First-principles data

Task: estimate the GFN1-xTB (tight binding) result for δ′-Ti₂N in #141 (ε_biax = +1.5% in the (001) plane, all other strains zero).
Answer: ΔE vs. the undeformed cell 8.301 meV/atom and average in-plane stress (tensile positive) 6.047 GPa